(10-10) Pb₃Sc₅ surface (No. 193) / r2SCAN+rVV10 / surface formation energy: 1.36 J m-2